Simulation summary

Ag2Al (space group P-62m), neutral interstitial Al (Al_{i}), 27-atom cell, Al-rich by PBEsol -> formation energy 3.32 eV
NaAuO2 (sodium aurate) (space group Cmcm), neutral interstitial O (O_{i}), 48-atom cell, from the pure elements by vdW-DF2 (remark: doubtful: it includes the strain energy of another functional's geometry) -> formation energy 1.16 eV
Hf3Cu4Si4 (space group C2/m), neutral Si monovacancy (VSi) (9-fold site), 33-atom cell, from the pure elements by r²SCAN -> formation energy 2.47 eV
ScOF (space group Fddd), neutral F vacancy, 48-atom cell, from the pure elements by HSE06 -> formation energy 6.37 eV
Cd7HgSe8 (space group P3m1), neutral Se monovacancy (VSe) (site 6 of 8), 48-atom cell, from the pure elements by r²SCAN -> formation energy 3.16 eV
CaSnO3 (calcium tin oxide) (space group P2_1/c), neutral Ca monovacancy (VCa), 40-atom cell, from the pure elements by HSE06 (remark: doubtful: it includes the strain energy of another functional's geometry) -> formation energy 10.16 eV
V4C3 (space group Cmmm), neutral C vacancy (site 2 of 2), 28-atom cell, V-rich by PBEsol -> formation energy -0.62 eV
Ag3GaAl2 (space group Pmmn), neutral H interstitial defect (H_{i}), 24-atom cell, from the pure elements by PBEsol -> formation energy 0.79 eV
Pt3Cu4 (space group R3), neutral Cu monovacancy (VCu) (site 1 of 2), 28-atom cell, Pt-rich by r2SCAN+SOC -> formation energy 1.13 eV
Ti2WGe2 (space group P4/mbm), neutral Ti monovacancy (VTi), 30-atom cell, from the pure elements by rev-vdW-DF2 (remark: doubtful: it includes the strain energy of another functional's geometry) -> formation energy 2.42 eV
Pt7Ge (space group Fm-3m), neutral Ge monovacancy (VGe), 32-atom cell, Pt-rich by LDA (remark: doubtful: it includes the strain energy of another functional's geometry) -> formation energy 0.85 eV
Zr5Sb3 (space group P6_3/mcm), neutral interstitial Sb (Sb_{i}), 48-atom cell, Sb-rich by PBEsol -> formation energy -1.69 eV
NiCu (space group P6_3/mmc), neutral Cu monovacancy (VCu), 36-atom cell, Cu-rich by SevenNet-l3i5 (machine-learned potential) -> formation energy 0.92 eV
Cu3Si (tricopper silicide) (space group C2/m), neutral Cu monovacancy (VCu) (site 2 of 3), 32-atom cell, Cu-rich by MACE-MPA-0 (machine-learned potential) -> formation energy 0.56 eV
CsNa2Bi (space group R-3m), neutral Na monovacancy (VNa), 32-atom cell, from the pure elements by PBEsol -> formation energy 1.06 eV
LiScPb2O6 (space group R3), neutral Li vacancy, 40-atom cell, from the pure elements by MACE-MPA-0 (machine-learned potential) -> formation energy 4.44 eV
In5Ga2P5As2 (space group Imm2), neutral In monovacancy (VIn) (site 4 of 5), 28-atom cell, from the pure elements by HSE06 (remark: doubtful: it includes the strain energy of another functional's geometry) -> formation energy 5.18 eV
Sc3InAl2N6 (space group C2/m), neutral In antisite on the Sc site (InSc) (site 2 of 2), 36-atom cell, from the pure elements by BEEF-vdW (remark: doubtful: it includes the strain energy of another functional's geometry) -> formation energy 4.95 eV
Sc3PtGa5 (space group P-62m), neutral Pt-on-Sc antisite, 27-atom cell, from the pure elements by r2SCAN+SOC (remark: doubtful: it includes the strain energy of another functional's geometry) -> formation energy 2.32 eV
In4Ga4SSe7 (space group P1), neutral Ga monovacancy (VGa) (site 4 of 4), 32-atom cell, from the pure elements by HSE06+D3(BJ) (remark: doubtful: it includes the strain energy of another functional's geometry) -> formation energy 2.97 eV
Ba4Mg3Zn (space group P4/mmm), neutral Zn vacancy, 32-atom cell, from the pure elements by HSE06 (remark: doubtful: it includes the strain energy of another functional's geometry) -> formation energy 0.52 eV
Sr2ScZrO6 (space group P2_1/c), neutral Zr monovacancy (VZr), 40-atom cell, from the pure elements by PBEsol -> formation energy 17.17 eV
BaCa4Zn (space group P4/mmm), neutral H interstitial, 24-atom cell, from the pure elements by PET-MAD-S 1.6 (machine-learned potential) -> formation energy -0.85 eV
Sc2Ru12P7 (space group P-6), neutral P monovacancy (VP) (5-fold site), 42-atom cell, from the pure elements by PET-MAD-S 1.6 (machine-learned potential) -> formation energy 4.52 eV